When EtOH adsorbed on Si(100)-(2×1), with one Br on each dimer atom (coverage 0.85 per nm², intact) is calculated with r2SCAN+rVV10, the shortest adsorbate-surface H(ads)···Br(surf) contact (non-bonded) is 2.83 Å.